DFT results

According to r²SCAN, RhSn2 in Fm-3m has a K_0 of 114 GPa.
According to r²SCAN, Sc2Ni2Si in Immm has a λ_e-ph of 0.467 and a mean free path of electrons at room temperature of 3.756 nm.
According to GW (G0W0 from HSE06), beta-MoSi2 has a computed band gap of 0.27 eV.
According to MS0, CaPdAlSi2 in I-4m2 (+3.6% equibiaxial strain in (100), other strain components zero) has an electronic density of states near the Fermi level (within about 0.2 eV) of 0.217 states/eV per atom, an energy difference ΔE with respect to the unstrained lattice of 33.58 meV/atom and an avg. in-plane stress (+ = tension) of 7.765 GPa.
At the SevenNet-0 (machine-learned potential) level, MgBiO3 in R-3 shows a mean atomic volume of 14.0 Å^3/atom.
At the PBEsol level, Y2OH4 in R-3m (remark: doubtful) shows a static dielectric constant κ of 20.5.
According to r²SCAN, K2TiH6 in P-62m has a lowest optical-branch frequency at the BZ center (negative for an imaginary mode) of 89.43 cm-1, a direction-averaged optical dielectric constant of 4.007, a n_∞ (orientational average) of 2.002 and a signed birefringence (n_ε − n_ω) of 0.360.
According to rev-vdW-DF2, Re5Ga in Cmmm ((100) in-plane biaxial strain of +3%) has an electronic density of states near the Fermi level (within about 0.2 eV) of 1.077 states/eV per atom, an energy difference ΔE with respect to the unstrained lattice of 26.64 meV/atom and an avg. in-plane stress (+ = tension) of 8.758 GPa.
According to PBEsol, W2MoNi in P4/mmm (remark: without LO-TO splitting) has an ω_max(Γ) of 257 cm-1.
At the Stillinger-Weber (force field) level, Cd4Zn2SSe5 in P3m1 shows an elastic stiffness constant C44 of 28.35 GPa, an isotropic Poisson ratio (VRH) of 0.271, an aggregate compressional wave velocity V_P of 4.364 km s⁻¹, a v_t (polycrystal) of 2.445 km s⁻¹ and a Debye temperature derived from elastic moduli of 275.4 K.
According to optB86b-vdW, HfNbN in Cmmm has an electronic density of states near the Fermi level (within about 0.2 eV) of 0.553 states/eV per atom.
At the r2SCAN+rVV10 level, Ru3Al2Si in Cmmm shows a mean atomic volume of 12.8 Å^3/atom.
According to PET-MAD-S 1.6 (machine-learned potential), FrTlIBr in P2/m (remark: doubtful: it relaxed to a cell whose proportions differ from the given one's by over 8%) has a K_0 of 12 GPa.
At the r²SCAN level, Ca2CuAuN in P4/mmm shows a mean atomic volume of 18.3 Å^3/atom.
According to PBEsol, CsHO in Cmc21 has a lowest optical-branch frequency at the BZ center (negative for an imaginary mode) of 58.94 cm-1, a direction-averaged optical dielectric constant of 3.120 and a n_∞ (orientational average) of 1.766.
At the r²SCAN level, BaCoCu2O4 in P4/mmm (in the SrCoCu2O4 lattice) (remark: doubtful: the run may have ended in a false, metastable or unconverged electronic or spin state) shows a magnetization M of 0.27 μB/atom.
At the r²SCAN level, In3GaN3Sb in Pmm2 shows a lowest optical-branch frequency at the BZ center (negative for an imaginary mode) of 45.02 cm-1.
At the r²SCAN level, ordered Sn0.5Ge0.5 in P-6m2 (+1.5% [0001] uniaxial strain) shows an electronic density of states near the Fermi level (within about 0.2 eV) of 0.027 states/eV per atom, an energy difference ΔE with respect to the unstrained lattice of 2.327 meV/atom and a uniaxial stress σ (positive in tension) of 1.738 GPa.
At the SevenNet-0 (machine-learned potential) level, Zr2CuH2 in I4/mmm shows a lowest optical-branch frequency at the BZ center (negative for an imaginary mode) of 94.25 cm-1.
At the PET-OMAD-S (machine-learned potential) level, LiInSnTe3Se in P1 (remark: without LO-TO splitting) shows an ω_max(Γ) of 330 cm-1.
According to PBEsol, ordered Sn0.25Si0.75 in P3m1 has a mean atomic volume of 23.3 Å^3/atom.
At the HSE12s level, ordered BeS0.5Se0.5 in P-4m2 shows a computed band gap of 3.40 eV.
According to SevenNet-0 (machine-learned potential), CaAu2P4 in I4/mmm (remark: doubtful: it relaxed to a cell whose proportions differ from the given one's by over 8%) has a lowest optical-branch frequency at the BZ center (negative for an imaginary mode) of -71.19 cm-1.
According to r2SCAN+D3(BJ), Ca2AlTaO6 in Fm-3m has an average electron effective mass of 0.78 mₑ.
At the PBEsol level, ordered Hf0.25Ti0.75RhAs in P-43m shows a mean atomic volume of 16.9 Å^3/atom.
According to PBEsol, Pd2In3 in P-3m1 has a room-temperature resistivity of 9.1 μΩ cm.
According to r²SCAN, Li2Cu3Ni3 in Fmmm has a mean atomic volume of 10.9 Å^3/atom.
At the r²SCAN level, K3SH in Pm-3m shows an average electron effective mass of 0.50 mₑ.
At the PET-MAD-S 1.6 (machine-learned potential) level, ordered Na0.5Li0.5CaSb0.5P0.5 in Pm shows a K_0 of 35 GPa.
According to PBEsol, RhGe2 in I4/mcm (remark: without LO-TO splitting) has an ω_max(Γ) of 282 cm-1.
At the PBEsol level, SrSiF6 in R-3 (in the CaSiF6 lattice) shows a lowest optical-branch frequency at the BZ center (negative for an imaginary mode) of 86.23 cm-1, a direction-averaged optical dielectric constant of 1.964, a n_∞ (orientational average) of 1.401 and a signed birefringence (n_ε − n_ω) of -0.004.
When CdSnAs2 (I-42d) is measured, the linear thermal expansion coefficient is 4.7 10⁻⁶/K (300 K). According to PBEsol, chalcopyrite CdSnAs2 in I-42d (remark: doubtful: differences from other cells or methods may come from unequal k-meshes, smearings or other settings) has a coefficient of linear expansion at room temperature averaged over the three principal axes of 4.403 ppm/°C and a thermodynamic Grüneisen parameter γ_th at room temperature of 0.513.